DFT results

[MACE-MPA-0 (machine-learned potential)] ordered HfGe0.5Si0.5O4 (I-4): volume = 10 Å³/atom
[HSE06@PBE] KI (Immm), ε_biaxial = -2.25%, strain plane (110): computed widest gap near the Fermi level = 4.912 eV, computed gap between filled and empty levels = 4.912 eV; vs measured: unstrained KI (rocksalt, Fm-3m): band gap = 6.3 eV (80 K, direct, Γ15(3/2)-Γ1 interband threshold, optical absorption)